Calculated properties

formula & space group & case & theory & remark & result \\
\hline
amorphous InGaO_x (In/Ga = 1/5) & - & O atom (bonded to 1 In and 2 Ga; 3.63 Å from the defect) (the higher in shift of 2 such) at an O vacancy (charge 0; the missing O was bonded to 3 Ga; nearest metals Ga at 1.4 Å, Ga at 1.6 Å, Ga at 2.8 Å, Ga at 3.2 Å and Ga at 3.4 Å) & r2SCAN & not checked against measurements; a learned potential made the glass; with the core hole its sign may differ & initial-state O 1s binding energy relative to the average for oxygen in the defect-free film -0.24 eV; initial-state oxygen 1s core-electron binding energy minus that of the same atom without the defect -0.34 eV \\
carbon & Fd$\bar{3}$m, cubic & sulfur-sulfur pair ($\mathrm{S_{C}}$–$\mathrm{S_{C}}$), charge +2, atom: S with 3 C at 1.66 Å and 1 S at 2.22 Å, part of the defect & r2SCAN ΔSCF & such values missed their lab check, which had only other elements; one k-point can split like atoms by about 0.3 eV & S 2p core-level shift with respect to S_C in the +2 charge state -3.35 eV; initial-state component of the S 2p XPS chemical shift, referenced to sulfur substituting for carbon in the +2 charge state -3.38 eV; final-state screening term in ΔE$_B$(S 2p) relative to S_C(q = +2) 0.03 eV \\
La on Si's site with added H near the interface of nitrided SiO2 on the polar faces of 4H-SiC & - & interface 1 of nitrided SiO$_2$ on Si-face 4H-SiC (0001), 2.9 Å into the 4H-SiC & r2SCAN & one site in one model; one charge is only metastable; not checked against measurements & Fermi level above the 4H-SiC VBM at which charge states -1 and -2 have equal formation energy 2.73 eV \\
reaction Al(N(CH3)2)3* → Al(N(CH3)2)2* + N(CH3)2* on Al-terminated D023-ZrAl3(110) & - & - & RPBE//rev-vdW-DF2 & this method puts whole depositions too far uphill & Δ$_r$E for separately adsorbed species -0.89 eV \\
heavily zinc-doped AlAs (F-43m, 1.4×10²¹ dopant atoms/cm³ on 6.25% of the aluminum sites) & - & neutral dopants arranged periodically, fixed undoped r2SCAN cell, without spin-orbit interaction & TASK on r2SCAN geometries & not checked against measurements & penetration of the Fermi level into the valence band of the impurity-free host with as many holes in a uniform negative background 0.231 eV \\
silanol-terminated SiO$_2$ (α-cristobalite, (101) face) with 4.9 single ≡Si–OH sites per nm² & - & surface O atom (bonded to H and Si, and to Sc of the adsorbate; level with the adsorbate-free surface's top heavy atom) beside the adsorbed product of the step O-Sc(C5H5)2* + O3 → O-Sc(C5H5)(C5H5O3)* (earlier: ScCp3 binds at O-H and loses Cp as CpH), adsorbed at an areal density of 0.61/nm² & r2SCAN ΔSCF on r2SCAN+rVV10 geometries & its lab check passed, but had no case like this; the product may have lower forms & O 1s BE (vs. E$_{vac}$ of the adsorbate-free surface, one-point calibration to experiment) 539.65 eV; O 1s core-level shift with respect to the substrate line 1.67 eV; O 1s core-level shift excluding final-state screening, relative to the same line of the substrate 1.52 eV; core-hole screening contribution to the O 1s BE shift relative to the substrate signal 0.15 eV \\
polar Pca2₁ phase of HfO$_2$ with 6.25 cat.% Ag and compensating vacancies on 4.69% of O sites & - & no applied stress, one SQS realization with cell contents Hf$_{30}$Ag$_2$O$_{61}$ & HSE06 & not checked against measurements; uncertain, as one strain is very soft & polycrystalline bulk modulus in the Hill approximation 195 GPa; VRH shear modulus 84 GPa \\
α-aluminum(III) oxide & - & fluorine-zirconium pair ($\mathrm{F_{O}}$–$\mathrm{Zr_{Al}}$), charge +1, spin 1/2, about C1 symmetry, nucleus: O with 4 Al at 1.89 to 2.02 Å, 3.04 Å from the atom with the most spin & PBEsol on HSE06 geometries & - & Fermi contact hyperfine coupling a$_{iso}$ of ¹⁷O -16.7 MHz; uniaxial hyperfine constant b of the oxygen-17 nucleus (A∥ = a + 2b) -1.38 MHz; C$_Q$(¹⁷O) 2.35 MHz; spin-up minus spin-down electron count in the atom's Voronoi cell 0.014 electrons \\
Bi_1 on Ag(100) & - & - & RPBE & the same calculation in r2SCAN+rVV10 missed its lab check on barriers & E$_d$ (hopping, easiest direction) 0.610 eV; barrier for replacement of a surface-layer atom by the adatom (exchange process) 0.579 eV \\
amorphous In-Ga-Zn oxide (In:Ga:Zn = 2:3:1) & - & Zn atom (bonded to 6 O; to 5 O without the defect; 2.55 Å from the defect) at interstitial H (charge -1; as a hydroxyl; nearest metals Ga at 2.4 Å, Zn at 2.6 Å, In at 2.8 Å, Ga at 3.0 Å and Ga at 3.1 Å) & r2SCAN & not checked against measurements; a learned potential made the glass; metals trap two of the electrons, and in HSE06 such forms are almost never as stable as charge +1; includes a lasting rearrangement of the glass; without the cell's charged background, about 0.2 eV higher per unit of positive charge; with the core hole its sign may differ & initial-state Zn 1s binding energy relative to the average for zinc in the defect-free film -0.51 eV; initial-state zinc 1s core-electron binding energy minus that of the same atom without the defect -0.33 eV \\
cobalt metal & Fm$\bar{3}$m, cubic & unsupported 1.84-nm-thick nanosheet with (110) faces, made, 15-atomic-layer-thick film & r2SCAN on rescaled PBEsol geometries & this method missed its lab check on elements' work functions & work function Φ 4.55 eV \\
Ag at the Σ = 9 (221)[1$\bar{1}$0] symmetric tilt grain boundary in fcc Rh & - & solute concentration per unit boundary area: 1.15 nm⁻² & PBEsol & the same calculation in r2SCAN missed its lab check & ΔE$_{seg}$ of the lowest-energy segregation site vs. the most stable bulk Rh site (negative = favourable) -0.33 eV \\
H abstraction from adsorbed Mo((CH$_3$)$_3$CN)2(N(CH$_3$)$_2$)2, giving Mo((CH$_3$)$_3$CN)2(CH$_3$NCH$_2$)(N(CH$_3$)$_2$)* and H*, on Mo(110) at a CN precoverage of 4.6 nm⁻² & - & supercell area of 1.75 nm² & optB88-vdW//rev-vdW-DF2 & the same calculation in rev-vdW-DF2 missed its lab check on clean surfaces' barriers; the surface itself rearranges; the layer rearranges into a higher form than its reference, and a lower one may exist; the clean surface's cell may differ in width & ΔΔE_TS (covered − clean, each vs. gas phase) 2.40 eV \\
diffusion of the pair of substitutional S and a vacancy on Sc sites along the Σ5 (210)[001] symmetric tilt grain boundary in L12 Al3Sc & - & - & PBEsol & not checked against measurements & ΔE$_{seg}$ (reference: same defect in bulk Al$_3$Sc, negative = segregation favored) -1.31 eV \\
ZrF$_4$($\bar{1}$11) in the β phase & - & reaction ZrH2* + F* + H2(g) → ZrH3* + HF(g) at a top Zr atom (originally bonded to 6 F), 1.80 nm² supercell & r2SCAN+rVV10 & not checked against measurements & reaction energy of the ligand uptake step 2.03 eV \\
monoclinic HfO2 & P21/c & Ba on Hf's site next to Ta on Hf's site, charge 0, spin 1/2, about C1 symmetry, nucleus: Ta with 7 O at 1.85 to 2.24 Å, part of the defect, 4.68 Å from the atom with the most spin & PBEsol on HSE06 geometries & this charge is never the stable one & spin-up minus spin-down electron count in the atom's Voronoi cell 0.000 electrons \\